DFT results

At the revTPSS level, a two-dimensional (2D) nanosheet of titanium trisulfide [Cmcm] (1L) shows a calculated VBM–CBM gap of 0.3 eV. Measurements on bulk TiS3 (P21/m) find a band gap of 1.3 eV.
According to r²SCAN+D3(BJ), a neutral Al-on-Cu antisite (site 2 of 3) in Ti5Cu3Al2 [P3m1] (40-atom cell, from the pure elements) (remark: doubtful: it includes the strain energy of another functional's geometry) has a formation energy of -0.8 eV.
At the rVV10 level, the (101) L10 IrNb surface (9.1 Å thin film) (remark: doubtful: it includes the strain energy of another functional's geometry) shows a γ_surf of 2.6 J/m².
At the r²SCAN level, the (010) AgPdSc surface [Cmcm] (13.7 Å thin film) shows a density of states N(E) averaged over approximately EF ± 0.2 eV of 0.670 states/eV per atom.
According to vdW-DF2, NbVB2 [Pm] (remark: doubtful: it includes the strain energy of another functional's geometry) has an enthalpy of mixing ΔH_mix from the Cmcm end members NbB and VB of 34.06 meV per atom.
According to HSEsol, the (010) Pd5Te surface [C2/m] (11.9 Å thin film) (remark: doubtful: it includes the strain energy of another functional's geometry) has a γ_surf of 1.6 J/m².
According to rev-vdW-DF2, Br12GeHf2Sn [C2/m] (remark: doubtful) has an electron band mass of 0.58 m_e.
According to r²SCAN, a (100) film of Au3Ag8 (about 9 Å thick ({510} on the underlying cubic axes)) has a work function φ of 4.2 eV.
According to r²SCAN, a slab cut parallel to the (100) plane of AsBaFMg (~11 Å thick, indexed on the ordered crystal's axes, outermost As replaced by P) has a calculated minimum direct band gap of 1.833 eV.
At the HSE level, a (101) film of V5W4Ru (about 9 Å thick ({510} on the underlying cubic axes), with Nb for the outermost V) shows a calculated VBM–CBM gap of 0.0 eV.
At the LDA level, BrCl5Cs2Ni [I4mm] shows a polycrystalline shear modulus in the Voigt-Reuss-Hill approximation of 8.97 GPa, a VRH Young's modulus of 23.18 GPa, a second-order elastic constant C11 of 32.67 GPa and a second-order elastic constant C12 of 9.89 GPa.
At the GGA-PBEsol level, the V_Tm× defect in cubic Laves phase Ir2Tm (24-atom simulation cell, Ir-rich chemical potentials) shows a formation energy of 2.1 eV.
According to SOGGA, the Br_i× defect in Br6Ca2Hg [C2/m] (relative to the pure elements, supercell of 27 atoms) (remark: doubtful: it includes the strain energy of another functional's geometry) has a formation energy of 0.7 eV.
At the HSE level, the (010) Al3As3Ga3PSb2 surface [Cm] (12.3 Å thin film) shows a VBM depth below vacuum of 5.3 eV.
According to GGA-PBEsol, AgCl6LiMnPb [R3] has a compression modulus of 29 GPa.
At the HSE level, a slab cut parallel to the (110) plane of MoNbW (~8 Å slab cut parallel to {10-10} of the hexagonal parent structure, with Ta occupying the outermost W sites) shows a calculated VBM–CBM gap of 0.0 eV.
According to r²SCAN+SOC, the Pt_Au defect (12-fold site) in Au5SbSi [P4/mmm] (site fraction 1/20) has a density of states N(E) averaged over approximately EF ± 0.4 eV of 0.275 states/eV per atom.
At the rMS-RPBEl level, the (0001) BaMo3Te3 surface [P63/m] (11.4 Å thin film) shows a work function φ of 3.1 eV.
At the r²SCAN level, Mg substituting for Tl in TlGeI3 [Pnma] (1 in 8) shows a substitutional energy of 0.6 eV.
According to HSE, the S_Mo× defect (site 3 of 3) in a sheet of Mo3S10Ta2 (30-site supercell) (remark: doubtful) has a work function φ of 6.0 eV.
According to GGA-PBEsol, the (10-10) Al3RhSn2Y3 surface [P-62m] (18.6 Å thin film) has a work function φ of 3.5 eV.
According to GGA-PBEsol, the (010) Si3Ti2V surface [Amm2] (3.7 Å thin film) has a γ_surf of 2.3 J/m².
According to PBEsol+D3(BJ), Ag2Al9Ca3 [C2/m] has a density of states N(E) averaged over approximately EF ± 0.4 eV of 0.278 states/eV per atom.
At the HSE12 level, the (10-10) Ni3Sc2Si surface [P63/mmc] (8.6 Å thin film) shows a calculated VBM–CBM gap of 0.0 eV.
According to GGA-PBEsol, the Se_S× defect (site 5 of 5) in Pb5S5SeSn [Pm] (relative to the pure elements, supercell of 24 atoms) has a formation energy of 0.1 eV.
According to GGA-PBEsol, Ga2In3PSb4 [Imm2] has a formation energy per atom of -0.1 eV per atom.
According to BEEF-vdW, the (010) Se5Tl2 surface [C2/m] (12.3 Å thin film) (remark: doubtful: it includes the strain energy of another functional's geometry) has a γ_surf of 0.2 J/m².
At the HSE level, the Cr_In defect in delafossite silver indium oxide [R-3m] (site fraction 1/7) shows a calculated largest energy gap near the Fermi level of 1.818 eV, a calculated ε(lowest unoccupied) − ε(highest occupied) of 1.818 eV, a total magnetization of the cell of 3 μB and a maximum spin magnetic moment on a single atom of 2.902 μB. As measured, undoped AgInO2 (α, delafossite, R-3m) has a band gap of 1.92 eV.
According to LDA, a neutral Hf vacancy in HfRh3B [Pm-3m] (35-atom cell, from the pure elements) (remark: doubtful: it includes the strain energy of another functional's geometry) has a formation energy of 5.0 eV.
According to r²SCAN, the (11-20) surface of CaRhSb2 [R3m] (8.5 Å film) has a CBM depth below vacuum of 3.8 eV.
According to PBEsol+D3(BJ), the V_Ga× defect (site 5 of 5) in AlGa5NP5 [Pm] (relative to the pure elements, supercell of 24 atoms) (remark: doubtful: it includes the strain energy of another functional's geometry) has a formation energy of 4.4 eV.
At the r²SCAN level, the O_i× defect in zinc oxide [P3m1] (30-site supercell) shows a max. displacement of host atoms of 0.675 angstrom.